First-principles data

Formula  Symmetry  Functional  Remark  Softest optical mode frequency at q = 0 (negative if unstable) [1/cm]
Co1 Fe1 Mn1 Ni1  P3m1  r²SCAN  doubtful  -98.53